First-principles data

formula	case	theory	shortest bond from adsorbate Ru to surface Ru [Å]	shortest bond from adsorbate C to surface Ru [Å]	shortest bond from adsorbate O to surface Ru [Å]	longest Ru-C bond length within the adsorbate [Å]	longest C-C bond length within the adsorbate [Å]	longest C-O bond length within the adsorbate [Å]
Ru(CH₂CHCHCH₂)(CO)₃ on Ru(0001) with 7.5 preadsorbed CO per nm²	1.59 nm² cell	rev-vdW-DF2	2.62	2.03	2.18	2.28	1.43	1.24